1. 4H-carborundum (space group #186), Va(Si)–H(i) center, on the quasi-cubic site of Si, net spin 1 μB at charge -2 and 0 μB at charge -3: DD-r²SCAN (remark: such values missed their lab check) relaxation energy in charge state -2, from the equilibrium geometry of charge state -3 0.39 eV, SHR in charge state -2, from the geometry of charge state -3 5.3, effective phonon energy at charge -2, -2/-3 configuration coordinate 66 meV, relaxation energy in charge state -3, from the equilibrium geometry of charge state -2 0.43 eV, SHR in charge state -3, from the geometry of charge state -2 5.6, effective phonon energy at charge -3, -2/-3 configuration coordinate 71 meV
2. Cu (space group Fm-3m), cleavage through a sheet of Ti on Cu sites in the (100) plane, 3.92 Ti per nm² or 1 per 4 primitive cells of the plane, neutral cell, cut between atomic planes 1.79 Å apart: r²SCAN+rVV10 on r²SCAN geometries (remark: not checked against measurements) relaxed cleavage energy (sum over both faces) 4.08 J m-2
3. gaseous IrCp(CO)(thf)⁺, doublet, cation of: carbonyl(cyclopentadienyl)(tetrahydrofuran)iridium: ωB97X-D3(BJ) shortest Ir–C bond length (central atom to ligand) 1.895 Å, longest Ir(center)–C(ligand) distance 2.251 Å, distance from central Ir to ligand O 2.081 Å, C–Ir–Cp bond angle 130 degrees, C–Ir–O interatomic angle 94 degrees, ∠Cp–Ir–O 136 degrees
4. zircon (ZrSiO4), Al(Si)–Al(Si) center, charge -1, spin 1/2, about Cs symmetry, nucleus: O with 1 Al at 1.73 Å and 2 Zr at 2.05 to 2.20 Å, 2.78 Å from the atom with the most spin, mean of 2 alike: DD-PBE0 on HSE06 geometries (remark: this charge is never the stable one) ¹⁷O isotropic hyperfine coupling constant -4.18 MHz, anisotropic ¹⁷O hyperfine coupling constant b (A∥ = a + 2b) -5.79 MHz, N↑ − N↓ in the atom's Voronoi cell 0.032 electrons
5. Ta2C (ditantalum carbide) (space group #164), iridium diffusion by exchange with a vacancy, on Ta's site, paired with a vacancy of Ta: r2SCAN (remark: this method missed its lab check) activation energy for diffusion with a frozen-in vacancy concentration 2.19 eV
6. a bilayer of ZrSSe (S-Zr-Se from the bottom) on ZrSe2 in AbC BcA stacking, sites lettered from the bottom, anions in capitals, strained to a common lattice: LDA (remark: not checked against measurements; rough, as the gap is nearly or fully closed) calculated VBM–CBM gap 0.04 eV
7. amorphous In-Ga-Zn oxide (In:Ga:Zn = 1:1:2), O atom (bonded to 3 In; to 4 In without the defect; 2.98 Å from the defect) at an O vacancy holding one H (charge -1; as H on metal; the missing O was bonded to 2 In and 2 Zn; nearest metals Zn at 1.7 Å, Zn at 2.0 Å, In at 2.1 Å, In at 2.1 Å and In at 3.1 Å): r2SCAN (remark: not checked against measurements; a learned potential made the glass; it may ionize in a larger cell; metals trap two of the electrons, and in HSE06 such forms are almost never as stable as charge +1; without the cell's charged background, about 0.2 eV higher per unit of positive charge; with the core hole its sign may differ) initial-state ΔBE(O 1s) vs. the O mean in the defect-free film -0.47 eV, initial-state O 1s core-level binding energy shift relative to the same atom in the defect-free structure -0.14 eV
8. gas-phase protolysis Sc(Me-amd)3 + H2O2 → Sc(Me-amd)2(OOH) + HMe-amd, HMe-amd: N,N'-dimethylacetamidine, Me-amd: N,N'-dimethylacetamidinate: PBE0-D3(BJ)//ωB97X-D3(BJ) (remark: the same calculation in ωB97M-V missed its lab check on transition metals' reaction enthalpies) ΔHr(T = 298 K) -13.1 kJ mol⁻¹